Simulation summary

CaLa2Ru (100) in #12, 6.3 Å film by DFT-r2SCAN -> electron work function 2.70 eV
RuCoCu2Al6 in #156, H_i^0, 30-atom cell, from the pure elements by r2SCAN+rVV10 -> formation energy E_f -0.01 eV
Mn2CoAl3 in #123, Mn_Al^0 (12-fold site), 24-atom cell, from the pure elements by DFT-PBEsol -> formation energy E_f 1.06 eV
Sc3GaO (10-10) in #194, 21.0 Å film by DFT-PBEsol -> D(E) averaged from about 0.2 eV below to about 0.2 eV above EF 1.023 states/eV per atom